At the r2SCAN+rVV10 level, a Br-for-S substitution in ordered GeSe0.75S0.25 [P-1] (atomically ordered alloy) shows a nearest-neighbour distance dNN of Br (neighbour: Ge), charge +1 of 2.66 Å and a bromine displacement from the lattice site in the +1 charge state of 0.04 Å.